crystal & symmetry & theory & calculated band gap [eV] \\
\hline
PbAlF7 & P21 & HSE & 3.95 \\
rhombohedral V8WGe & R-3m & r²SCAN & 0.00 \\
orthorhombic Pt2Al3Si & Cmc2_1 & r²SCAN & 0.00 \\
rhombohedral Ca4PdO6 & R-3c & HSE & 3.60 \\